Within DFT (LDA), tetragonal NbMoW2 (space group No. 123) (remark: doubtful: it includes the strain energy of another functional's geometry) is found to have an energy of mixing from NbW3 and NbMo3 in the P4/mmm structure of 12.02 meV/atom.